First-principles data

1. Pt1 S1 Sc2 (Cmcm): DFT (r2SCAN) reflectance at a wavelength of 450 nm 41 %, reflectance at a wavelength of 550 nm 35 %, reflectance at a wavelength of 633 nm 34 %, reflectance at a wavelength of 650 nm 34 %
2. Rb4InGe3Br12 (Im-3m): r2SCAN+rVV10 reflectance at a wavelength of 450 nm 30 %, reflectance at a wavelength of 550 nm 32 %, reflectance at a wavelength of 633 nm 24 %, reflectance at a wavelength of 650 nm 22 %
3. P1 Ti1 Y1 (P4/nmm): DFT (r2SCAN) reflectance at a wavelength of 450 nm 39 %, reflectance at a wavelength of 550 nm 42 %, reflectance at a wavelength of 633 nm 44 %, reflectance at a wavelength of 650 nm 44 %
4. Ag2 Au1 Ca4 (R-3m): DFT (r2SCAN) reflectance at a wavelength of 450 nm 44 %, reflectance at a wavelength of 550 nm 67 %, reflectance at a wavelength of 633 nm 75 %, reflectance at a wavelength of 650 nm 76 %
5. Pt5 Si1 Y3 (Imma): DFT (r2SCAN) reflectance at a wavelength of 450 nm 43 %, reflectance at a wavelength of 550 nm 48 %, reflectance at a wavelength of 633 nm 52 %, reflectance at a wavelength of 650 nm 53 %
6. La3 Sb2 Se1 (Immm): r2SCAN+rVV10 reflectance at a wavelength of 450 nm 34 %, reflectance at a wavelength of 550 nm 33 %, reflectance at a wavelength of 633 nm 32 %, reflectance at a wavelength of 650 nm 32 %
7. Ag4 Mg1 Zn3 (P4/mmm): DFT (r2SCAN) reflectance at a wavelength of 450 nm 59 %, reflectance at a wavelength of 550 nm 56 %, reflectance at a wavelength of 633 nm 80 %, reflectance at a wavelength of 650 nm 86 %
8. Au6 La5 Sr1 (Cmmm): DFT (r2SCAN) reflectance at a wavelength of 450 nm 42 %, reflectance at a wavelength of 550 nm 66 %, reflectance at a wavelength of 633 nm 61 %, reflectance at a wavelength of 650 nm 59 %
9. C3 Ga1 Ta4 (P6_3/mmc): DFT (r2SCAN) reflectance at a wavelength of 450 nm 55 %, reflectance at a wavelength of 550 nm 59 %, reflectance at a wavelength of 633 nm 56 %, reflectance at a wavelength of 650 nm 56 %
10. B2 In1 Sc2 (Cmmm): DFT (r2SCAN) reflectance at a wavelength of 450 nm 44 %, reflectance at a wavelength of 550 nm 41 %, reflectance at a wavelength of 633 nm 45 %, reflectance at a wavelength of 650 nm 46 %
11. W5Mo3 (P4/mmm): DFT (r2SCAN) reflectance at a wavelength of 450 nm 54 %, reflectance at a wavelength of 550 nm 57 %, reflectance at a wavelength of 633 nm 56 %, reflectance at a wavelength of 650 nm 56 %
12. Sc3Ni4As4 (Immm): DFT (r2SCAN) reflectance at a wavelength of 450 nm 45 %, reflectance at a wavelength of 550 nm 46 %, reflectance at a wavelength of 633 nm 52 %, reflectance at a wavelength of 650 nm 52 %
13. Ba2Sn7 (R-3m): DFT (r2SCAN) reflectance at a wavelength of 450 nm 67 %, reflectance at a wavelength of 550 nm 72 %, reflectance at a wavelength of 633 nm 75 %, reflectance at a wavelength of 650 nm 76 %
14. Ge4 Ni3 Y2 (Cmce): DFT (r2SCAN) reflectance at a wavelength of 450 nm 46 %, reflectance at a wavelength of 550 nm 49 %, reflectance at a wavelength of 633 nm 56 %, reflectance at a wavelength of 650 nm 57 %
15. C1 F1 La2 (R3m): DFT (r2SCAN) reflectance at a wavelength of 450 nm 38 %, reflectance at a wavelength of 550 nm 28 %, reflectance at a wavelength of 633 nm 30 %, reflectance at a wavelength of 650 nm 30 %
16. C1 N1 Si1 Ti3 (P-3m1): DFT (r2SCAN) reflectance at a wavelength of 450 nm 48 %, reflectance at a wavelength of 550 nm 52 %, reflectance at a wavelength of 633 nm 57 %, reflectance at a wavelength of 650 nm 58 %